Within HSE06@PBE, a freestanding sheet of hexagonal ordered In₀.₅Ga₀.₅S (P6₃mc, #186) (1 monolayer) (remark: doubtful) is found to have an E_vac − E_CBM of 4.23 eV.
monoclinic ordered Sb₂Se₁.₅Te₁.₅ (010) (C2/m, #12) (8.3 Å thick) was studied in LDA, where its E_vac − E_CBM equals 4.29 eV.
Within HSE06, rhombohedral Y₂O₃ (0001) (R-3c, #167) (10.1 Å thick) is found to have an E_vac − E_CBM of 1.13 eV. As measured, Y2O3 (Ia-3) has an electron affinity of 1.84 eV.
monoclinic SnPb₂S₃ (010) (P2₁/m, #11) (6.3 Å thick) was studied in PBE, where its E_vac − E_CBM equals 3.81 eV.
A sheet of Sb2Te3 (R-3m) (3 layers) was studied in PBE+D3(BJ), where its E_vac − E_CBM equals 4.29 eV.
Within HSE06, GaSb (110) (8.6 Å thick) is found to have an E_vac − E_CBM of 3.73 eV. Experiment gives the (110) surface of GaSb (F-43m) an electron affinity of 4.06 eV (single crystal, (110) face, photoelectric threshold minus gap).
monoclinic Pt₃Se₄Te₂ (010) (C2/m, #12) (3.9 Å thick) was studied in PBEsol, where its E_vac − E_CBM equals 4.81 eV.
Within revPBE, the (010) surface of Ta2O5 (Pmmn) (19.5 Å film) is found to have an E_vac − E_CBM of 4.42 eV. As measured, Ta2O5 (phase not stated) has an electron affinity of 3.3 eV.
Within PBEsol, tetragonal ordered Ge₀.₅Si₀.₅O₂ (001) (P-42₁m, #113) (16.7 Å thick) is found to have an E_vac − E_CBM of 5.33 eV.
Within r²SCAN, zinc-blende CdO (110) (10.8 Å thick) is found to have an E_vac − E_CBM of 5.18 eV.
Within PBE+D3(BJ), a freestanding sheet of monoclinic ordered W₀.₅Mo₀.₅S₂ (Cm, #8) (1 monolayer) is found to have an E_vac − E_CBM of 3.98 eV.
Within PBE+D3(BJ), a freestanding sheet of monoclinic Bi₄Sb₂Te₉ (C2/m, #12) (1 monolayer) is found to have an E_vac − E_CBM of 4.28 eV.
α-V₂O₅ (010) (17.5 Å thick) was studied in PBE+U, where its E_vac − E_CBM equals 5.06 eV. In experiments on V2O5 (Pmmn), the electron affinity is 6.46 eV.
Within PBE, the (010) surface of Ge4S2SeTe (Cm) (9.9 Å film) is found to have an E_vac − E_CBM of 4.18 eV.
orthorhombic ordered Cd₀.₄Zn₀.₆Se₀.₈Te₀.₂ (100) (Imm2, #44) (4.2 Å thick) was studied in LAK, where its E_vac − E_CBM equals 3.45 eV.
tetragonal ZrO₂ (100) (P4₂/nmc, #137) (5.4 Å thick) was studied in PBE0@PBE, where its E_vac − E_CBM equals 1.22 eV. Measurements on ZrO2 (phase not stated) find an electron affinity of 2.4 eV.
The (11-20) surface of CdZnSe2 (R3m) (16.8 Å film) was studied in LDA, where its E_vac − E_CBM equals 4.74 eV.
The (100) surface of AlGaN2 (P-4m2) (4.7 Å film) was studied in r²SCAN+D3(BJ), where its E_vac − E_CBM equals 3.73 eV.
The (100) face of rutile (TiO₂) (11.5 Å thick) was studied in rSCAN, where its E_vac − E_CBM equals 5.68 eV. When TiO2 (rutile, P42/mnm) is measured, the electron affinity is 4 eV (single crystal, vacuum-reduced n-type, derived using Au work function 4.9 eV, Au Schottky barrier height).
Within PBE+D3(BJ), a freestanding sheet of monoclinic Bi₃SbSe₃Te₃ (Cm, #8) (1 monolayer) (remark: doubtful) is found to have an E_vac − E_CBM of 4.55 eV.
The (100) surface of HfO2 (Pca21) (7.8 Å film) was studied in r²SCAN+rVV10, where its E_vac − E_CBM equals 2.99 eV. When HfO2 (phase not stated) is measured, the electron affinity is 2.5 eV.
orthorhombic Zn₂CdSe₃ (010) (Imm2, #44) (18.7 Å thick) was studied in PBEsol+D3(BJ), where its E_vac − E_CBM equals 4.18 eV.
orthorhombic AlIn₂As₃ (100) (Imm2, #44) (8.4 Å thick) was studied in HSE06, where its E_vac − E_CBM equals 3.63 eV.
A sheet of AgNO2 (Imm2) (5 layers) was studied in LAK, where its E_vac − E_CBM equals 5.55 eV.